DFT results

1. amorphous Si95Al5 oxynitride with 95% N: r²SCAN+rVV10 (remark: a learned potential made the glass) density 3.05 g/cm³